r2SCAN on r2SCAN+rVV10 geometries gives a Cl atom (bonded to Al; one of 3 alike) of intact adsorbed AlCl3 on F-terminated α-cristobalite SiO2(101) (4.9 F/nm²) (θ = 0.61 nm⁻²) a ground-state QTAIM charge of Cl of -0.79 e, a q_Bader(Cl) with the core hole (hole charge included) of 0.04 e, a screening electrons gained by the adsorbate with the core hole (Bader count, which overstates charge transfer) of 0.05 and a range of initial-state Cl 2p3/2 core-level shifts among like atoms (max − min) of 0.24 eV.
r2SCAN ΔSCF on r2SCAN+rVV10 geometries predicts that a surface O atom (bonded to 3 Al, and to Nb of the adsorbate; 0.1 Å below the adsorbate-free surface's top heavy atom; O-Al 1.81 to 1.99 Å, O-adsorbate Nb 2.23 Å) beside reacted NbCl5 (split into Cl4Nb (on Al and O) and Cl (on Al)) on bare (0001) surface of α-Al2O3 (θ = 0.73 nm⁻²) (remark: its lab check passed, but had no case like this; other products may be lower) has an O 1s BE (vs. E_vac of the adsorbate-free surface, one-point calibration to experiment) of 536.21 eV, an oxygen 1s core-electron binding energy shift (ΔCEBE) from the same level in the substrate of 0.88 eV, an initial-state contribution to the O 1s core-level shift relative to the substrate peak of 1.12 eV and a final-state contribution to the O 1s core-level shift relative to the substrate peak of -0.24 eV.
optB88-vdW//rev-vdW-DF2 gives the dissociation of adsorbed CO2 into adsorbed CO and O on the Al/Rh-terminated RhAl(110) surface (remark: not checked against measurements) a reaction energy with each species adsorbed separately of -1.23 eV.
LC-ωPBE-D3(BJ)/SMD//B3LYP-D4 gives the aqueous cleavage of the Si-N bond of SiF2-NH in the ring SiF2NH(SiH2NH)2 (a cluster model of silicon nitride) by HF (3 further explicit waters, etchant at 1 mol/L, associative path) (remark: this method missed its lab check; the change with temperature is unreliable; ωB97M-V's Si-N barriers are far below those from measured etch rates) a log₁₀(k_TST/s⁻¹) per bond (80 °C, [etchant] = 1 M) of 3.5.
ωB97M-V//ωB97X-D3(BJ) predicts that gaseous CoO2 (name: cobalt dioxide) (remark: a ground state's spin is unsure; spin-contaminated) has a multiplicity of the electronic ground state of 4.
r2SCAN+rVV10 gives the etch step ClF3(g) → ClF2 (near the surface, with no covalent bond to it) + F (held as an anion, near the surface but with no covalent bond to it), with none of the surface's bonds parted (the first reaction of ClF3 near the Si-N back bond (to *NH) of (*N)2(*NH)SiF) on β-Si3N4(0001) surface with 6.0 NH2 and 6.0 NH groups per nm² (1.50 nm² supercell) (remark: this method missed its lab check on barriers; a spin crossing wasn't calculated; another bond may react more easily; no saddle was found; the barrier from the intact adsorbed state is unknown) an ETS − EIS of 0.00 eV.
r2SCAN-D4/SMD//B3LYP-D4 gives the aqueous reaction H2O + H14OSi9 (SMILES O[Si]12[SiH2][SiH]3[SiH2][SiH]([SiH2][SiH]1[SiH2]3)[SiH2]2) → H16O2Si9 (SMILES O[Si]1(O)[SiH2][SiH]2[SiH2][SiH]([SiH3])[SiH2][SiH]1[SiH2]2) (undissociated molecules at 1 mol/L in pure water, no explicit solvent) (remark: checked against only a few measurements) a Gibbs free energy change for the reaction at 25 °C of -69.8 kJ mol⁻¹.
transition-state theory on ωB97M-V//r2SCAN+rVV10 with a CCSD(T) cluster correction gives the reaction Si2H6(g) → SiH3* + SiH3* (dissociative adsorption; SiH3 goes to the Si atom and SiH3 to the Ge atom) at the two atoms of one dimer (bare Si and bare Ge) on otherwise hydrogen-terminated Si(001) 2x1 surface (2.36 nm² supercell) (remark: r2SCAN+rVV10 missed its lab check on barriers) a log rate (base 10, s⁻¹ per free site) with the gas at 1 Torr as the initial state, at 400 °C of -0.3, a log rate (base 10, s⁻¹ per free site) with the gas at 1 Torr as the initial state, at 600 °C of 0.2, a log rate (base 10, s⁻¹ per free site) with the gas at 1 Torr as the initial state, at 800 °C of 0.5, a log rate (base 10, s⁻¹ per free site) with the gas at 1 Torr as the initial state, at 1000 °C of 0.8, a log10(k/s⁻¹) from the adsorbed state at 400 °C of 6.5 and a log10(k/s⁻¹) from the adsorbed state at 600 °C of 7.8.
ωB97M-V/SMD//B3LYP-D4 predicts that Si–Ge bond cleavage in SiH(GeH3)F-GeH3 (a cluster model of SiGe) by F⁻ in aqueous solution (3 additional explicit water molecules, 1 M etchant, associative mechanism) (remark: this method missed its lab check; ωB97M-V's barriers for Ge and SiGe are far above those from measured etch rates) has an activation free energy at 25 °C (largest rise from the reactants or any earlier minimum) of 36.7 kJ mol⁻¹, a log₁₀(k_TST/s⁻¹) per bond (25 °C, [etchant] = 1 M) of 6.4 and a log_10 of the per-bond second-order Eyring rate constant (M⁻¹ s⁻¹) at 25 °C in the dilute limit of 6.4.
DD-PBE0 on HSE06 geometries gives a pair made of an In vacancy and a W-on-In substitution in IGZO (InGaZnO4) (P2/m) (Ga and Zn ordered in rows, charge +1, spin 1/2, on the In site with 6 O at a mean 2.19 Å and the In site with 6 O at a mean 2.19 Å, about C1 symmetry, nucleus: In with 6 O at 2.13 to 2.24 Å, 5.06 Å from the atom with the most spin) (remark: the isotropic part lacks core polarization) a Fermi contact hyperfine parameter a of ¹¹⁵In of -4.75 MHz and a ¹¹⁵In dipolar hyperfine coupling T (A∥ = A_iso + 2T) of 0.26 MHz.
harmonic transition-state theory on rev-vdW-DF2 predicts that the reaction of adsorbed MoO2Cl2 with adsorbed SiH3 to form adsorbed MoO2Cl and SiH3Cl on Mo(111) (remark: this method missed its lab check on barriers; only an estimate, as no saddle converged) has a lg(kf/s⁻¹) at 200 °C, site-normalised, unit coverages of -15.9, a lg(kf/s⁻¹) at 300 °C, site-normalised, unit coverages of -10.5, a lg(kf/s⁻¹) at 400 °C, site-normalised, unit coverages of -6.7 and a log₁₀(k_−1/s⁻¹), reverse step, per site with θ = 1 for each reacting adsorbate, T = 300 °C of 0.7.
PBEsol (partly with r2SCAN force constants) + T-matrix and Boltzmann transport predicts that a Mg-on-In substitution in c-indium(III) oxide (C2 site of the In sublattice, net charge +1, 1x10^20 defects per cm^3, ignoring scattering by free electrons and holes) (remark: the same calculation in r2SCAN missed its lab check on dopants that give free carriers; the defect's scattering is probably a little low) has a lattice thermal conductivity reduction at room temperature of 14 % and an excess thermal resistivity at room temperature of 13 m K/kW.
binary-encounter-Bethe (BEB) theory on Hartree-Fock orbitals with an ωB97M-V threshold predicts that gaseous GaH2Br (name: bromodihydridogallium) (remark: not checked against measurements) has a total electron-impact ionization cross section at 100 eV of 7.40 Å², a total electron-impact ionization cross section at 200 eV of 5.74 Å², a total electron-impact ionization cross section at 500 eV of 3.43 Å² and a total electron-impact ionization cross section at 1000 eV of 2.13 Å².
B2GP-PLYP-D3(BJ)//ωB97X-D3(BJ) gives gas-phase Ni(O)H fragmenting into NiO and atomic hydrogen (remark: not checked against measurements; a ground state's spin is unsure; spin-contaminated) a BDE(0 K) of 2.39 eV.
HSE06 on r2SCAN geometries gives Na interstitial in a-Y2O3 (q = +1 e, Fermi level in mid-gap, arithmetic mean over the global-minimum sites of the cells) (remark: not checked against measurements; a learned potential made the glass; the glass settled further in some cells) a solution energy relative to a free Na atom of -2.56 eV.
PBE0-D3(BJ)/SMD//B3LYP-D4 gives HF2⁻ attack on a Si(OH)3-OSiH3 cluster representing SiO2 with Si–O bond rupture in aqueous medium (no further explicit waters, etchant at 1 mol/L, associative path) (remark: this method missed its lab check; with so few waters the separated reactants lie too high, so the etchant seems too reactive) an activation free energy at 25 °C (largest rise from the reactants or any earlier minimum) of 40.8 kJ mol⁻¹ and a log₁₀(k_TST/s⁻¹) per bond (25 °C, [etchant] = 1 M) of 5.6.
ωB97X-D3(BJ) gives gaseous PFBr⁺ (singlet, cation of: bromofluorophosphorus) a harmonic wavenumber of normal mode 1 of 3 in order of increasing frequency of 282 cm-1, a harmonic wavenumber of normal mode 2 of 3 in order of increasing frequency of 555 cm-1 and a harmonic wavenumber of normal mode 3 of 3 in order of increasing frequency of 991 cm-1.
rev-vdW-DF2 predicts that CH3C(CH)OH(ads) → CH2C(CH)OH(ads) + H(ads) on the Rh(111) surface has a TS C···H distance (bond cleavage) of 1.39 angstrom, a rigid-slab imaginary frequency at the first-order saddle point, given as a positive number of 587 cm-1, a q_Bader(ads) at the TS of -0.10 e and a ΔZPE‡ (forward) of -0.15 eV.
RPBE//r2SCAN+rVV10 predicts that F-covered AlN(10-10) at a coverage of 19.4 F atoms/nm², starting from the clean surface (0.93 nm² supercell) (remark: a rebuilt layer, which a real surface needn't reach) has a change in vacuum level on surface modification, aligned to the potential in the slab interior of 2.25 eV.
r2SCAN gives an O atom (bonded to 3 Ga; 2.33 Å from the defect) at interstitial H (charge +1; as a hydroxyl; nearest metals Ga at 2.5 Å, In at 2.7 Å, Ga at 2.8 Å, In at 3.1 Å and Ga at 3.2 Å) in amorphous In-Ga-Zn oxide (In:Ga:Zn = 1:4:1) (remark: not checked against measurements; a learned potential made the glass; without the cell's charged background, about 0.2 eV higher per unit of positive charge; with the core hole its sign may differ) an initial-state O 1s core-level shift (CLS) from the mean O binding energy in the defect-free film of 0.11 eV and a defect-induced initial-state shift in the O 1s binding energy of the same atom of 0.45 eV.
HSE06 on r2SCAN geometries predicts that a Ga atom (bonded to 4 O at 1.80 to 1.93 Å) (the higher in coupling of 2 such) in amorphous In-Ga-Zn oxide (In:Ga:Zn = 2:1:1) (defect-free, quenched sample 5) (remark: such values missed their lab check; a learned potential made the glass) has a ⁷¹Ga quadrupolar coupling constant C_Q of 23.7 MHz.
ωB97X-D3(BJ) gives gaseous PtOCl2 (name: dichlorooxoplatinum) (remark: a ground state's spin is unsure) a ZPE of 0.126 eV.
HSE06 on r2SCAN geometries gives an H atom (of a hydroxyl; nearest O at 0.968 and 2.22 Å; its O has Zn at 2.05 Å (which has 4 O), Zn at 2.09 Å (4 O), Zn at 2.13 Å (5 O)) at interstitial H (charge +1; as a hydroxyl; nearest metals Zn at 2.3 Å, Zn at 2.4 Å, Zn at 2.5 Å, Zn at 2.6 Å and Zn at 2.7 Å) in amorphous oxide of In and Zn in the atomic ratio 1:3 (remark: such values missed their lab check, which had only other elements; a learned potential made the glass) a C_Q(²H) of 0.298 MHz and a ηQ of 0.01.
harmonic transition-state theory on r2SCAN+rVV10//rev-vdW-DF2 predicts that the reaction CoCl2* + Zn* → CoCl* + ZnCl* on Co(0001) (remark: the same calculation in rev-vdW-DF2 missed its lab check on barriers; the saddle is only one stage's, and another may be higher; DFT didn't follow the whole path; the saddle is mainly another motion than the bond's breaking) has a lg(kf/s⁻¹) at 200 °C, site-normalised, unit coverages of 11.1, a lg(kf/s⁻¹) at 300 °C, site-normalised, unit coverages of 11.4, a lg(kf/s⁻¹) at 400 °C, site-normalised, unit coverages of 11.6 and a log₁₀(k_−1/s⁻¹), reverse step, per site with θ = 1 for each reacting adsorbate, T = 300 °C of 11.7.
PBEsol + Landauer transport gives Mn at the interface of a Σ13 (431)[-111] symmetric tilt bicrystal of fcc Cu (occupying Cu lattice sites, 3.07 solutes per nm²) (remark: the same calculation in r2SCAN missed its lab check on pure metals' clean boundaries; the functionals differ widely on the added resistance; what a magnetic solute adds depends strongly on the functional; may not be converged) a specific resistance for spin-up electrons of 0.330 fΩ m² and a spin-resolved specific resistance (spin down) of 0.579 fΩ m².
r2SCAN+rVV10 predicts that (cyclopentadienyl)tris(dimethylamido)hafnium adsorbed on a full inhibitor layer of butylamine (bound by BuNH2 → C4H10N* + ½ H2; 2.5 per nm²) on clean Ru(0001) (surface cell area 1.57 nm²) has a shortest H(molecule)–H(inhibitor) distance of 1.99 angstrom, a vertical position of the precursor's Hf atom relative to the topmost non-hydrogen atom of the unperturbed layer, positive above of 2.1 angstrom and a sum of the Bader net atomic charges over the adsorbed molecule of -0.01 e.
r2SCAN gives an unsupported (100) film with a thickness of 0.66 nm, made of niobium metal (Nb) (Im-3m) (4-layer slab) (remark: this method missed its lab check on elements' work functions; magnetic here, unlike the bulk, perhaps spuriously) a WF of 3.62 eV.
rev-vdW-DF2 predicts that adsorbed layer of H atoms on Al/Ir-terminated IrAl(110) (supercell area of 1.02 nm²) has a work function at a coverage of 15.6 per nm² of 3.89 eV, an average Bader charge per adsorbate at a coverage of 15.6 nm⁻² of -0.22 e, a work function at a coverage of 17.6 per nm² of 4.77 eV, an average Bader charge per adsorbate at a coverage of 17.6 nm⁻² of -0.26 e, a work function at a coverage of 21.5 per nm² of 5.12 eV and an average Bader charge per adsorbate at a coverage of 21.5 nm⁻² of -0.28 e.
PBE0-D3(BJ)/SMD//B3LYP-D4 with no outer waters predicts that [Mn(H2O)6]³⁺ + NH3 ⇌ [Mn(NH3)(H2O)5]³⁺ + H2O in water (remark: the same calculation in ωB97M-V/SMD missed its lab check; the method's mean absolute error on like measurements is 8.8 log units) has a log10 of the complex formation constant at 25 °C of 11.9.
harmonic transition-state theory on r2SCAN+rVV10//rev-vdW-DF2 gives the reaction MoH(NH2)Cp2* → MoHCp2* + NH2* on Mo/N-terminated β-Mo2N(001) (remark: the same calculation in rev-vdW-DF2 missed its lab check on barriers) a log10(kf/s⁻¹) at 200 °C of 7.2, a log10(kf/s⁻¹) at 300 °C of 8.3, a log10(kf/s⁻¹) at 400 °C of 9.0 and a log₁₀(k_−1/s⁻¹), reverse step, per site with θ = 1 for each reacting adsorbate, T = 300 °C of 7.1.
ωB97X-D3(BJ) gives the transition state of the gas-phase reaction HfCp2Cl2 + C6H5OH → Hf(OC6H5)CpCl2 + CpH (singlet path; second reactant: a molecular model of a phenolic hydroxyl; surface modeled: an oxidised carbon mask, or a resist) an abs(ν_imag) of 1286 cm-1 and a sum of Hirshfeld atomic charges Σq over the fragment from reactant 1 of 0.00 e.
HSE06 gives Ge on Ga's site in free-standing monolayer GaTe (remark: such values missed their lab check) a (+/0) defect level above the top of the valence band of 1.33 eV, a donor ionization energy (+/0) of 0.84 eV, an absolute (+1/0) transition level (vacuum level = 0) of -4.40 eV, an acceptor ionization energy (0/-) of 1.79 eV, a (0/-) defect level below the bottom of the conduction band of 0.38 eV and an absolute (0/-1) transition level (vacuum level = 0) of -3.94 eV.